When Fe2Pt3Ni2 (Cm) (-2% biaxial strain in the (010) plane) is calculated with DFT-r2SCAN, the density of states within about 0.2 eV of the Fermi level is 0.773 states/eV per atom, the spin polarisation near the Fermi level is -57.32 % and the largest spin moment on one atom is 3.146 μB. We ran DFT-HSE06 on Mn5HgS4Se2 (P3m1) and found that its calculated band gap is 1.17 eV. When Ta3ZnN (Cmcm) is calculated with DFT-HSE06, the calculated band gap is 0.00 eV. When CoPtNi5 (R3m) is calculated with EAM (force field), the bulk modulus is 179 GPa. When Na2CdSnCl6 (R3) is calculated with PET-OMat-S (machine-learned potential), the bulk modulus is 26 GPa. We ran OFR2 on Ba3CaRu2O9 (P-3m1) and found that its energy of formation is -2.23 eV/atom. We ran evGW@r2SCAN on AlHfTaO6 (P42nm) and found that its calculated band gap is 5.20 eV. When BaNi2Ga5 (Immm) is calculated with SevenNet-0 (machine-learned potential), the shear modulus (Hill average) is 19.87 GPa, the Young's modulus (Hill average) is 53.66 GPa, the Poisson's ratio (Hill average) is 0.350, the longitudinal speed of sound in a polycrystal is 3.584 km/s, the transverse speed of sound in a polycrystal is 1.722 km/s and the elastic Debye temperature is 217.2 K. When Ag2ZrCl6 (R-3) is calculated with evGW@r2SCAN, the calculated smallest direct gap is 5.644 eV. We ran MACE-MPA-0 (machine-learned potential) on Co5SnAs2 (Immm) and found that its energy of formation is -0.10 eV/atom. When Pd3SeS3Te2 (P3m1) is calculated with SevenNet-l3i5 (machine-learned potential) (remark: doubtful: it includes the strain energy of another functional's geometry), the energy of formation is -0.19 eV/atom. We ran MS-B86bl on Co10CuNi (Cm) and found that its net moment is 1.48 μB/atom.